Crystal	Space group	Case	Theory	Remark	Result
α-TeO2	P41212	Zn on Te's site	r2SCAN	-	Bader charge of the Zn atom (defect charge 0) 1.41 e; Bader charge of the Zn atom (defect charge -2) 1.38 e
reaction Mo(CH2CHCH2)Cp(CO)2(g) + 8 HCOOH(g) → Mo(s) + 18 CO(g) + 13 H2(g)	-	-	ωB97M-V with measured sublimation enthalpies	this method missed its lab check	reaction enthalpy at 298 K 12.60 eV
amorphous HfO2 with 6.7 OH per nm²	-	reaction iPrOH → OiPr* + H* (by O-H scission; iPrOH = isopropanol), 1.19 nm² cell, gas at 10 Pa	transition-state theory on HSE06-D3(BJ)//r2SCAN+rVV10	r2SCAN+rVV10 missed its lab check on sticking probabilities; one patch of a glass that a learned potential made; the product can fall back, so it assumes a further step that takes 1 s; with estimated vibrations	log10 of the net rate per site in s⁻¹, ignoring competing reactions (150 °C) -1.7; log10 of the net rate per site in s⁻¹, ignoring competing reactions (250 °C) -3.2; log10 of the net rate per site in s⁻¹, ignoring competing reactions (350 °C) -4.8; log10 of the net rate per site in s⁻¹, ignoring competing reactions (450 °C) -6.0
Zn substituting for Ta in amorphous Ta50Si20N30	-	unweighted average over sites	PBEsol on r2SCAN geometries	not checked against measurements; a learned potential made the glass; only 2 sites gave a value; sites were chosen for an easy hop of the host's atom	barrier to hop into a neighbouring Ta vacancy 0.60 eV; activation energy of the vacancy hop relative to Ta's own (barrier difference less binding) -1.48 eV
Er-doped polar orthorhombic Hf0.5Zr0.5O2 (Pca2₁) with Er on 6.25% of cation sites and charge-compensating vacancies on 1.56% of O sites	-	(111) epitaxial film, +2% biaxial strain, alloy modeled by one Hf15Zr15Er2O63 SQS	r2SCAN+rVV10	not checked against measurements	lattice constant a 5.301 Å; lattice constant b 5.098 Å; lattice constant c 5.124 Å
glassy InGaZnO4	-	10 O atoms (those within 4 Å of the defect) at an O vacancy (charge 0; the missing O was bonded to 3 In and 1 Zn; nearest metals In at 1.3 Å, In at 2.1 Å, Zn at 2.2 Å, In at 2.9 Å and Ga at 3.0 Å)	r2SCAN	not checked against measurements; a learned potential made the glass	mean initial-state O 1s binding-energy shift (relative to the same atoms without the defect) 0.24 eV
H interstitial in an amorphous Ga-Zn mixed oxide (Ga:Zn = 2:1 by moles of metal)	-	N = 168 atoms, sample 7, E_F − E_CBM = 0, with respect to ½H2	r2SCAN	a learned potential made the glass; the activation energy is too high, to judge by measurements	lowest formation energy plus long-range migration barrier (charge +1) 0.68 eV
TiSi2	Fddd	interstitial O, under 1 bar each of H2O and H2, if no compound forms	RPBE on rescaled r2SCAN geometries	not checked against measurements	log10 of the solubility in O atoms per host atom (100 °C) -24.6; log10 of the solubility in O atoms per host atom (400 °C) -14.5; log10 of the solubility in O atoms per host atom (800 °C) -9.7
Ni on Mo's site in free-standing monolayer 2H-MoS2	-	-	HSE06	such values missed their lab check	transition level above valence band (+1/0) 0.36 eV; transition level below conduction band (+1/0) 1.86 eV; transition level relative to the vacuum level (+1/0) -6.01 eV; transition level above valence band (0/-1) 1.33 eV; transition level below conduction band (0/-1) 0.89 eV; transition level relative to the vacuum level (0/-1) -5.04 eV
amorphous SiO2 surface with an OH density of 4.1 nm⁻²	-	reaction [C4H10O2Si]H* + MoCl5 → [C4H10O2Si]MoCl4* + HCl at a full inhibitor layer of butyltrihydroxysilane (bound by Si(nBu)(OH)3 + H* → SiC4H11O2* + H2O; 2.8 per nm²), less one molecule per cell,, 1.45 nm² supercell	rev-vdW-DF2//r2SCAN+rVV10	not checked against measurements; one patch of a glass that a learned potential made; the separated products may be too high; the slab has a lower form	reaction energy (from the separated reactants to the separated products) -0.23 eV
4H-silicon carbide	-	Re at the Si position, Wyckoff 2b site, 4-fold coordinated by C, mean neighbour distance 1.89 Å	G₀W₀@r2SCAN + r2SCAN relaxation energies	spin-orbit coupling matters here, and is left out; less sure for a partly filled d or f shell; a charge may not be stable; an unsure finite-size correction; the host's gap may be too narrow; not converged with the cell's size; not checked against measurements	transition level above valence band (+3/+2) 0.01 eV
amorphous In-Ga-Zn oxide (In:Ga:Zn = 3:1:2)	-	O atom (bonded to 2 In and 2 Zn at 2.01 to 2.31 Å), defect-free, quenched sample 6	r2SCAN with semicore states	such values missed their lab check; a learned potential made the glass	quadrupole coupling C_Q of ¹⁷O -2.50 MHz
an isolated pair of neutral Y and In atoms	-	lowest electronic state found, classical scattering by the repulsive part of the potential, by centre-of-mass energy	scalar-relativistic ωB97M-V	not checked against measurements	momentum-transfer cross section (at 100 eV) 5.27 Å²; momentum-transfer cross section (at 300 eV) 3.25 Å²; momentum-transfer cross section (at 1000 eV) 1.83 Å²; momentum-transfer cross section (at 3000 eV) 0.968 Å²
decomposition of surface-bound CH3C(O)N to surface-bound CH3CO and nitrogen adatom on Co(0001)	-	-	harmonic transition-state theory on RPBE//rev-vdW-DF2	-	log10 of the forward rate constant in s⁻¹ (200 °C) 1.6; log10 of the forward rate constant in s⁻¹ (300 °C) 3.5; log10 of the forward rate constant in s⁻¹ (400 °C) 4.8; log10 of the backward rate constant in s⁻¹ (300 °C, per site at unit coverages) 8.1
gas-phase dissociative ionization e⁻ + HfCp2F2 → HfCp2F⁺ + F + 2 e⁻	-	-	B2GP-PLYP-D3(BJ)//ωB97X-D3(BJ)	not checked against measurements	thermochemical threshold energy at 0 K 12.05 eV
bilayer PtSe2 stacked AbC AcB with one layer rotated in plane by 180°	-	8 GPa pressure applied perpendicular to the layers, first letter is the lowest site, anion sites in capitals	HSE06 on r2SCAN+rVV10 geometries	not checked against measurements	calculated band gap 0.77 eV
transformation of CH3C(O)OOH plus Si(OH)3(SiH2OH) into CH3COOH plus Si(OH)3(OSiH2OH) under aqueous conditions	-	1 M undissociated species in pure water, implicit solvent only	ωB97M-V/C-PCM//B3LYP-D4	checked against only a few measurements	Gibbs energy of reaction at 25 °C -586.2 kJ/mol
Sn on In's site with added H near the interface of amorphous Al2O3 on bixbyite In2O3(001)	-	0.9 Å into the bixbyite In2O3 from interface 1	HSE06	one site in one model; shallow levels aren't counted	stable charge across the gap of bixbyite In2O3 2 e
aqueous cleavage of the B-O bond of B(OH)2-OPO(OH)2 (a cluster model of borophosphosilicate glass) by HF with H3O⁺	-	3 extra explicit H2O, [preassociated etchant] = 1 M, associative mechanism	B3LYP-D4/C-PCM	this method missed its lab check	Gibbs energy rise at 25 °C (between the two points that set ωB97M-V's barrier) 25.7 kJ/mol
zinc- and tantalum-codoped wurtzite GaN, with 33.3% and 16.7% of cation sites occupied, respectively	-	stress-free, Ga24Zn16Ta8N48 SQS supercell, one configuration	r2SCAN+rVV10	-	effective coordination number of Ga 3.9; mean bond length of Ga 1.946 Å; effective coordination number of Ta 3.9; mean bond length of Ta 1.948 Å; effective coordination number of Zn 3.8; mean bond length of Zn 2.018 Å
O vacancy with 2 Al in place of Zr and Hf beside it near the interface of orthorhombic Hf0.5Zr0.5O2(100) on amorphous SiO2	-	0.7 Å beyond interface 1, inside orthorhombic Hf0.5Zr0.5O2	HISS	one site in one model; includes a wider rearrangement of the stack; the same calculation in HSE06 missed its lab check	transition level above valence band of orthorhombic Hf0.5Zr0.5O2 (0/-2) 6.15 eV
gas-phase dissociative ionization e⁻ + BCl3(PMe3) → BCl2(PMe3)⁺ + Cl + 2 e⁻	-	-	ωB97M-V//ωB97X-D3(BJ)	not checked against measurements	thermochemical threshold energy at 0 K 10.03 eV
an isolated pair of neutral Cr and Pt atoms	-	lowest electronic state found, head-on collision, by centre-of-mass energy	scalar-relativistic LDA	not checked against measurements	distance of closest approach (at 300 eV) 0.855 Å; distance of closest approach (at 1000 eV) 0.642 Å; distance of closest approach (at 3000 eV) 0.4626 Å
rutile-structured TiO2 with Ti-site Si substitution (1 in 8 f.u.)	-	pseudomorphic (101) film on RuO2, single-domain P-1 phase, ideal rutile frame, at 0 K and constant strain	LDA	the same calculation in r2SCAN+rVV10 missed its lab check; undoped rutile TiO2 comes out much too soft	lowest principal static permittivity 73.9; middle principal static permittivity 87.7; highest principal static permittivity 119
pyridine adsorbed on amorphous Si3N4 with 4.3 NH2 and 4.3 NH per nm²	-	adsorbed as the whole molecule, 0.86 per square nanometre	CCSD(T)-corrected RPA+rSE//r2SCAN+rVV10	not checked against measurements; one small patch, and a learned potential made the glass; the surface is metastable, as it has a lower form	adsorption energy (negative if bound) -0.64 eV
germanium-doped ZrO2 in the polar Pca2_1 phase, Ge on 6.25% of cation sites	-	epitaxially strained to the (111) plane of the polar phase at -1% biaxial strain, in its own lowest-energy orientation, single Zr30Ge2O64 SQS	r2SCAN+rVV10	-	volume per cation site 33.44 Å³; mean in-plane stress (positive if tensile) -4.0 GPa
InAs (F-43m) with Sn on 3.7% of the In sites (6.6×10²⁰ cm⁻³)	-	periodic array of neutral dopants, at the undoped r2SCAN+rVV10 lattice, no spin-orbit coupling	TASK on r2SCAN geometries	not checked against measurements; the band is ill-defined at some k-points; the Fermi level is uncertain; the sampled k-points may miss some valleys	Fermi level above the conduction band edge 1.344 eV
titanium-doped HfO2 in the polar Pca2_1 phase, Ti on 6.25% of cation sites	-	zero stress, single Hf30Ti2O64 SQS, homogeneous polarization switching via the tetragonal phase	LDA	not checked against measurements	switching barrier 76.5 meV per formula unit; energy of the reversed state relative to the start, with the dopants left in place 1.9 meV per formula unit; spontaneous polarization (half the charge switched along c) 57.6 μC/cm²
Ti adatom on a free-standing 1H-MoSe2 monolayer containing a single top-layer Se vacancy	-	-	rev-vdW-DF2 on r2SCAN+rVV10 geometries	the same calculation in r2SCAN+rVV10 missed its lab check	binding energy (at its deepest site, against the free atom, positive if bound) 5.58 eV; energy relative to the free atom (at the transition state for passing through) -2.05 eV; energy relative to an adatom on the pristine sheet (at its deepest site) -3.41 eV; energy relative to an adatom on the pristine sheet (at the transition state for passing through) 0.12 eV
glassy Ga2O3	-	O vacancy (charge +1; the missing O was bonded to 4 Ga; nearest metals Ga at 1.8 Å, Ga at 2.2 Å, Ga at 2.2 Å, Ga at 2.3 Å and Ga at 3.4 Å)	LAK on r2SCAN geometries	not checked against measurements; a learned potential made the glass; this form is never the stable one in HSE06	standard deviation of the whole ESR pattern from In, Ga and H hyperfine splittings 124.0 mT; standard deviation of the whole ESR pattern from In, Ga and H hyperfine splittings (without the nucleus that adds most) 3.6 mT; participation ratio of the spin (as a share of a cell of about 180 atoms) 0.026
scandium trialuminide	-	non-close-packed step running along [11-2] on the (111) surface, L12 structure, unreconstructed, one layer high, from the vicinal (243) surface with terraces 8.6 Å wide, second lowest-energy edge termination in PBEsol at midway chemical potentials, whose least coordinated atom is Al with 6 neighbours, with 0.33 fewer Sc atoms per period than the crystal and its terraces would have	r2SCAN+rVV10 on rescaled PBEsol geometries	such dipoles came out smaller than the few measured ones	step dipole moment per period (positive if it lowers the work function) -0.022 D
O vacancy with added F near the interface of HfO2/SiO2 on Si0.75Ge0.25(001) strained to Si	-	distance to interface 1: 0.1 Å, in the a-SiO2 that adjoins the (001)-oriented top surface of Si0.75Ge0.25 there	HSE06	one site in one model; this method missed its lab check	isotropic Si-29 hyperfine coupling of the atom with the most spin (charge state 0) -410.9 MHz